At the PBEsol level, Fe6Al3InSi6 (P1) shows a ΔE_mix vs. P-1 Fe3Al2Si3 and P-1 Fe3In2Si3 of -4.898 meV/atom.
According to HSE06, Fe3AlInSi3 (P-1) has a ΔE_mix vs. P-1 Fe3Al2Si3 and P-1 Fe3In2Si3 of -14.16 meV/atom.
At the PBE0 level, Fe6AlIn3Si6 (P1) (remark: doubtful: it includes the strain energy of another functional's geometry) shows a ΔE_mix vs. P-1 Fe3Al2Si3 and P-1 Fe3In2Si3 of 2.417 meV/atom.